Within DFT-LDA, C7H7ClO4 (No. 2) is found to have a calculated band gap Eg of 2.66 eV.

double perovskite Cs2AgAuCl6 (No. 139) (+1.6% strain applied along the [001] axis) was studied in optB88-vdW, where its calculated band gap Eg equals 0.58 eV.

ZrNbC (No. 164) was studied in MN12-SX, where its calculated band gap Eg equals 0.00 eV.

Within GW (G₀W₀@r²SCAN), HfSSe (P63mc) (-0.75% uniaxial strain along [1-100]) is found to have a calculated band gap Eg of 1.65 eV.

FeSi-type CoSi (+3% isotropic strain within the (110) plane) was studied in BLYP, where its calculated band gap Eg equals 0.00 eV.

CsScS2 (No. 194) was studied in GGA-PBEsol, where its calculated band gap Eg equals 1.54 eV.

Within M08-SO, C2H3AuClN (P21/m) is found to have a calculated band gap Eg of 6.82 eV.

Within r²SCAN0, SrPb2Br6 (No. 166) is found to have a calculated band gap Eg of 4.26 eV.

Hf4CuAl (No. 123) was studied in optB88-vdW, where its calculated band gap Eg equals 0.00 eV.

Ti3Ni4Ge4 (No. 71) (+1% equibiaxial strain in (001), other strain components zero) was studied in r²SCAN, where its calculated band gap Eg equals 0.00 eV.

Within optB88-vdW, Rh4CuAl3 (No. 166) (-0.5% strain applied along the [1-100] axis) is found to have a calculated band gap Eg of 0.00 eV.

Within r²SCAN, H8Ni3P2O12 (No. 14) is found to have a calculated band gap Eg of 2.90 eV.

Within HSE, In2Ga3Al2P7 (No. 160) (under uniaxial strain of +1.5% in the [1-100] direction, other dimensions fixed) is found to have a calculated band gap Eg of 1.85 eV.

Cr2Pd3Pt5 (No. 6) (ferromagnetic) was studied in DFT-LDA, where its calculated band gap Eg equals 0.00 eV.

Within r²SCAN, Sc2In2As3F3 (No. 5) is found to have a calculated band gap Eg of 0.52 eV.

Within PBEsol+DMFT, ZrRuCoGe (No. 216) is found to have a calculated band gap Eg of 0.00 eV.